DFT-LDA predicts that Al substituting for Sn (site 2 of 3) in Sn3Ge2 (space group F222) (1 in 18) has a near-Fermi-level density of states (DOS, window half-width ≈ 0.4 eV) of 0.134 states/eV per atom. HSE predicts that C_N (site 1 of 2) in In3N2As (space group P3m1, trigonal) (on 1 of 8 sublattice sites) has a near-Fermi-level density of states (DOS, window half-width ≈ 0.4 eV) of 0.089 states/eV per atom. mBEEF predicts that Ti2NbRh2Cu2Al (space group Pmm2, orthorhombic) has a near-Fermi-level density of states (DOS, window half-width ≈ 0.4 eV) of 0.765 states/eV per atom. DFT-LDA gives Sb_Ru (site 2 of 2) in 6H-barium ruthenate (space group P6_3/mmc, hexagonal) (on 1 of 6 sublattice sites) a near-Fermi-level density of states (DOS, window half-width ≈ 0.4 eV) of 0.611 states/eV per atom. DFT-LDA gives a neutral Pt-on-Fe antisite in HfFe4Pt (space group F-43m) (24-atom cell) a near-Fermi-level density of states (DOS, window half-width ≈ 0.4 eV) of 1.092 states/eV per atom, a spin polarisation in the vicinity of the Fermi level of -22.59 %, a total spin magnetic moment of the cell of 29.27 μB and a maximum site-projected spin moment of 1.940 μB. OFR2 predicts that Ag substituting for Zr in 1T-ZrTe2 (space group P-3m1) (1 in 9) has a near-Fermi-level density of states (DOS, window half-width ≈ 0.4 eV) of 0.400 states/eV per atom. GGA-PBEsol predicts that a neutral La interstitial in Mg2La2Sb2N (space group I4/mmm) (35-atom cell) has a near-Fermi-level density of states (DOS, window half-width ≈ 0.4 eV) of 0.418 states/eV per atom. HSE predicts that Se_W in tungsten diphosphide (space group Cmc2_1, orthorhombic) (on 1 of 12 sublattice sites) has a near-Fermi-level density of states (DOS, window half-width ≈ 0.4 eV) of 0.122 states/eV per atom. HISS gives FeAlGe (space group P4/nmm) a near-Fermi-level density of states (DOS, window half-width ≈ 0.4 eV) of 0.330 states/eV per atom. GGA-PBEsol gives V_C[0] (site 2 of 2) in Hf5C3Si2 (space group C2/m, monoclinic) (30-atom supercell) a near-Fermi-level density of states (DOS, window half-width ≈ 0.4 eV) of 0.374 states/eV per atom. r2SCAN-L gives titanium(III) oxide (space group Immm, orthorhombic) a near-Fermi-level density of states (DOS, window half-width ≈ 0.4 eV) of 0.531 states/eV per atom. r2SCAN+SOC gives Pb_Ta in Ta2NbB6 (space group P-31m, trigonal) (on 1 of 6 sublattice sites) a near-Fermi-level density of states (DOS, window half-width ≈ 0.4 eV) of 0.328 states/eV per atom.